Simulation summary

scission of surface-bound CCCCC into surface-bound CCC and C2 on Ru(10-15) by rev-vdW-DF2 (remark: this method missed its lab check) -> barrier height from the adsorbed reactant to the transition state 0.76 eV